Simulation summary

## amorphous-phase InGaZnO₄, O atom (bonded to 2 In and 1 Ga; 3.28 Å from the defect) at interstitial H (charge +1; as a hydroxyl; nearest metals Ga at 2.5 Å, Zn at 2.5 Å, Zn at 2.5 Å, Zn at 2.6 Å and Ga at 3.0 Å)
r²SCAN results
remark: not checked against measurements; a learned potential made the glass; without the cell's charged background, about 0.2 eV higher per unit of positive charge; with the core hole its sign may differ
initial-state O 1s binding-energy shift (relative to its element's mean in the defect-free film): 0.28 eV
initial-state O 1s binding-energy shift (relative to the same atom without the defect): 0.03 eV